DFT results

When BaAg₂SnSe₄ (I222) is calculated with r²SCAN+rVV10 (remark: without LO-TO splitting), the highest-frequency Γ mode without LO–TO splitting is 238 cm⁻¹.
When Be3(PO4)2·2H2O (C2/c) is calculated with r2SCAN (remark: without LO-TO splitting), the highest-frequency Γ mode without LO–TO splitting is 3670 cm⁻¹.
We ran r²SCAN+rVV10 on NaBa3TaS6 (R-3c) (remark: without LO-TO splitting) and found that its highest-frequency Γ mode without LO–TO splitting is 374 cm⁻¹.
When Ag₃SF (R3) is calculated with r2SCAN (remark: without LO-TO splitting), the highest-frequency Γ mode without LO–TO splitting is 291 cm⁻¹.
When BaPd₅ (P6/mmm) is calculated with r2SCAN (remark: without LO-TO splitting), the highest-frequency Γ mode without LO–TO splitting is 223 cm⁻¹.
When KNaZnP2O7 (P21/c) is calculated with r2SCAN (remark: without LO-TO splitting), the highest-frequency Γ mode without LO–TO splitting is 1212 cm⁻¹.
We ran r2SCAN on Nb4Co5Bi5 (I-4) (remark: without LO-TO splitting) and found that its highest-frequency Γ mode without LO–TO splitting is 274 cm⁻¹.
When rubidium iron tetrafluoride (P4/mmm) is calculated with r²SCAN+U (remark: has imaginary modes; without LO-TO splitting), the highest-frequency Γ mode without LO–TO splitting is 521 cm⁻¹.